DFT results

With PBEsol, we obtain for monoclinic MgCd2ZnO4 in Cm (under 20 GPa pressure) a ρ_calc of 7.724 g cm⁻³, a mean nearest-neighbor separation of 2.109 Å, a min. Zn–1NN distance of 2.069 Å, a longest Zn bond length in the first coordination shell of 2.083 Å and a volumetric strain of -27.22 %. Calculations on cubic Rb2KInF6 in Fm-3m ((001) in-plane biaxial strain of +2.4%) with r²SCAN yield a ρ_calc of 3.683 g cm⁻³, a mean nearest-neighbor separation of 2.358 Å, a min. In–1NN distance of 2.066 Å, a longest In bond length in the first coordination shell of 2.097 Å and an out-of-plane strain normal to (001) of -0.695 %. Calculations on tetragonal ScGa2AlN4 in P-42m with PBEsol yield a ρ_calc of 4.692 g cm⁻³, a mean nearest-neighbor separation of 1.942 Å, a unit cell dimension a of 4.578 Å, a unit-cell edge length c of 4.515 Å and a mean distance between the scandium site and the 4 closest atoms of 2.052 Å. As measured, HfSi2 (orthorhombic, Cmcm) has a density of 8.03 g/cm³ (theoretical (X-ray) density). With r²SCAN, we obtain for hexagonal HfSi2 in P6/mmm a ρ_calc of 8.041 g cm⁻³, a mean nearest-neighbor separation of 2.513 Å, a unit cell dimension a of 4.021 Å, a unit-cell edge length c of 3.462 Å and a smallest separation between any hafnium atom and another atom of 2.896 Å. In the lab, unstrained NiO (cubic, Fm-3m) shows a density of 6.67 g/cm³ (298 K). With PBEsol, we obtain for rock-salt NiO ((001) in-plane biaxial strain of -1%) (remark: not the ground state) a ρ_calc of 7.201 g cm⁻³, a mean nearest-neighbor separation of 2.035 Å, a min. Ni–1NN distance of 2.035 Å, a longest Ni bond length in the first coordination shell of 2.080 Å and an out-of-plane strain normal to (001) of 1.215 %. Calculations on tetragonal Sn2MgSe3 in P4/nmm with rev-vdW-DF2 yield a ρ_calc of 4.926 g cm⁻³, a mean nearest-neighbor separation of 2.785 Å, a unit cell dimension a of 5.177 Å, a unit-cell edge length c of 12.54 Å and a mean distance between the selenium site and the 4 closest atoms of 2.789 Å. Measurements on MgSb2O6 (bystromite, P42/mnm) find a density of 5.7 g/cm³. With r²SCAN, we obtain for tetragonal MgSb2O6 in P-421m a ρ_calc of 5.831 g cm⁻³, a mean nearest-neighbor separation of 1.934 Å, a unit cell dimension a of 4.688 Å and a unit-cell edge length c of 9.427 Å. Calculations on In7P in P-6m2 with PBEsol yield a ρ_calc of 7.222 g cm⁻³, a mean nearest-neighbor separation of 3.177 Å, a unit cell dimension a of 6.435 Å, a unit-cell edge length c of 5.352 Å and a mean distance between the phosphorus site and the 12 closest atoms of 3.221 Å. Calculations on monoclinic RbCsAu6S4 in Cm with PBE yield a ρ_calc of 6.898 g cm⁻³, a mean nearest-neighbor separation of 2.523 Å, a unit cell dimension a of 21.20 Å, a length of lattice vector b of 4.459 Å, a unit-cell edge length c of 8.491 Å and a conventional-cell β of 113.6 degrees. With PBE, we obtain for BaHgPbSe3 in P-6 (at 4 GPa) a ρ_calc of 7.080 g cm⁻³, a mean nearest-neighbor separation of 2.876 Å, a min. Se–1NN distance of 2.801 Å, a longest Se bond length in the first coordination shell of 2.801 Å and a volumetric strain of -28.16 %. With PBEsol, we obtain for rhombohedral Sc3GaN4 in R-3m a ρ_calc of 5.056 g cm⁻³, a mean nearest-neighbor separation of 2.195 Å, a unit cell dimension a of 3.133 Å, a unit-cell edge length c of 30.21 Å and a mean distance between the gallium site and the 6 closest atoms of 2.159 Å. With rev-vdW-DF2, we obtain for AgAu3S8 in Amm2 a ρ_calc of 6.453 g cm⁻³, a mean nearest-neighbor separation of 2.353 Å, a unit cell dimension a of 11.83 Å, a length of lattice vector b of 3.566 Å, a unit-cell edge length c of 11.65 Å and a mean radius of the first coordination shell around the sulfur site of 2.364 Å.